* Ge2 Si1 (I41/amd, tetragonal): GFN1-xTB (tight binding) volume 24 Å3/atom